With TASK, we obtain for O interstitial near the amorphous La2O3/amorphous SiO2 interface (inside the amorphous La2O3 film, 3.3 Å off interface 1, 0 state bonded to 3 lanthanum and 1 oxygen, -2 state bonded to 4 lanthanum) (remark: one site in one model; shallow levels aren't counted; the defect moves or rebonds away from this site) a stable charge state at the VBM of amorphous La2O3 of 0.00 e and a q at E_F = E_CBM of amorphous La2O3 of -2 e. Calculations on V_O near the a-La2O3/a-HfO2 interface (at a depth of 2.3 Å in amorphous HfO2 from interface 1, 3-fold coordinated by Hf) with r2SCAN (remark: one site in one model; shallow levels aren't counted; a lower structure may be missing) yield a stable charge state at the VBM of amorphous La2O3 of 2 e and a q at E_F = E_CBM of amorphous La2O3 of 0.00 e.